## ferroelectric orthorhombic HfO2, oxygen–hafnium divacancy, charge -3, spin 1/2, on the O site with 3 Hf at a mean 2.10 Å, about C1 symmetry, nucleus: Hf with 7 O at 2.04 to 2.27 Å, 3.52 Å from the atom with the most spin
PBEsol on HSE06 geometries results
remark: hardly checked against measurements for such a metal; the electron may be partly the host's own; the orbital term is left out, and may be large; the isotropic part lacks core polarization
isotropic hyperfine coupling constant of ¹⁷⁷Hf: 31.5 MHz
dipolar ¹⁷⁷Hf hyperfine coupling constant T (A∥ = a_iso + 2T): 0.69 MHz